We ran PET-OMAD-S (machine-learned potential) on Sb substituting for Ge (site 2 of 3) in Ti4Ge3Si5 (C2) (1 in 9) and found that its substitution energy is 0.7 eV. When a W dopant on a Mo site (W_Mo) (site 1 of 2) in δ-MoN (P63mc, hexagonal) (1 out of 16) is calculated with PW91 (remark: doubtful: it includes the strain energy of another functional's geometry), the substitution energy is 0.4 eV. When a P dopant on a S site (P_S) (site 4 of 9) in ordered Hf0.6Zr0.4S1.8Se0.2 (Cm, monoclinic) (1 out of 18) is calculated with r2SCAN+D3(BJ)-ATM (remark: doubtful: it includes the strain energy of another functional's geometry), the substitution energy is 2.9 eV. When a Ga dopant on a Si site (Ga_Si) in CoSi2 (I4/mmm, tetragonal) (+1% (001) epitaxial strain, dopant fraction 1/16) is calculated with MACE-MPA-0 (machine-learned potential), the substitution energy is 0.5 eV. When a Zn dopant on a La site (Zn_La) in Ba2LaSbO6 (R-3, rhombohedral) (1 out of 4) is calculated with PBE (remark: doubtful: it includes the strain energy of another functional's geometry), the substitution energy is 7.5 eV. When a Si dopant on an Ir site (Si_Ir) in IrO2 (P42/mnm, tetragonal) (1 out of 8) is calculated with TPSS (remark: doubtful: it includes the strain energy of another functional's geometry), the substitution energy is -5.0 eV. When S substituting for As (site 2 of 2) in Ga2PAs (R3m) (1 in 8) is calculated with SevenNet-0 (machine-learned potential), the substitution energy is -0.4 eV. When a C dopant on a N site (C_N) (site 4 of 4) in Sn3N4 (P31c, trigonal) (1 out of 16) is calculated with r2SCAN, the substitution energy is 2.7 eV. We ran r2SCAN on Mg substituting for In (site 2 of 3) in InAlPAs (Pm) (1 in 6) and found that its substitution energy is 0.2 eV. We ran LDA on a Cl dopant on a S site (Cl_S) in FeIn2S4 (I41/amd, tetragonal) (1 out of 16) (remark: doubtful: it includes the strain energy of another functional's geometry) and found that its substitution energy is -0.6 eV. When Al substituting for Si in ZnSiN2 (R3m) (under -1.6% of biaxial strain in the (0001) plane (on the ordered crystal's own axes), 1 in 7) is calculated with PET-MAD-S 1.6 (machine-learned potential), the substitution energy is -0.6 eV. When P substituting for O in SrHfCO (R3m) (1 in 7) is calculated with r2SCAN (remark: doubtful: it includes the strain energy of another functional's geometry), the substitution energy is 5.4 eV. When a Ga dopant on a Ge site (Ga_Ge) (site 3 of 3) in ordered Sn0.25Ge0.375Si0.375 (P3m1, trigonal) (1 out of 12) is calculated with LDA (remark: doubtful: it includes the strain energy of another functional's geometry), the substitution energy is 0.1 eV. When Zr substituting for Ta in Ta2O5 (Cmmm) (1 in 8) is calculated with RPBE (remark: doubtful: it includes the strain energy of another functional's geometry), the substitution energy is 0.5 eV. When a Cd dopant on a Ga site (Cd_Ga) in ordered In0.5Ga0.5Se (R3m, rhombohedral) (1 out of 7) is calculated with PET-OMat-S+D3(BJ) (machine-learned potential), the substitution energy is 0.4 eV. We ran PET-OMat-S (machine-learned potential) on N substituting for C (site 1 of 4) in GeSi4C4Sn (P3m1) (1 in 12) and found that its substitution energy is 0.3 eV. We ran MACE-MPA-0 (machine-learned potential) on N substituting for S (next to 3 Ta) in TaWS2Se2 (P3m1) (1 in 8) (remark: doubtful: it includes the strain energy of another functional's geometry) and found that its substitution energy is 0.7 eV. We ran PBEsol on a Ge dopant on a Si site (Ge_Si) (next to 6 Ni and 3 Pd) in PdNiSi (P31m, trigonal) (1 out of 9) and found that its substitution energy is 0.9 eV. We ran PBEsol on a Si dopant on an As site (Si_As) (next to 4 In) in In5AlP4As2 (P3m1, trigonal) (1 out of 8) (remark: doubtful) and found that its substitution energy is 1.3 eV. When an As dopant on a Bi site (As_Bi) in PdBi (P63/mmc, hexagonal) (1 out of 16) is calculated with PET-OMAD-S (machine-learned potential), the substitution energy is 0.3 eV. We ran PET-MAD-S 1.6 (machine-learned potential) on a Si dopant on a Sb site (Si_Sb) in AgCdSb (F-43m, cubic) (1 out of 8) and found that its substitution energy is 1.0 eV. When a P dopant on a Si site (P_Si) (site 4 of 13) in ordered Ge0.1875Si0.8125 (P1, triclinic) (1 out of 26) is calculated with PET-MAD-S 1.6 (machine-learned potential), the substitution energy is 0.1 eV. We ran PBE on a Se dopant on a Te site (Se_Te) (next to 2 Mo and 1 Re) in MoReS2Te2 (Imm2, orthorhombic) (1 out of 8) and found that its substitution energy is -0.1 eV. When Bi substituting for Sn (site 2 of 2) in MgZnSn2O6 (R3) (1 in 8) is calculated with PET-OMat-S (machine-learned potential), the substitution energy is 2.6 eV.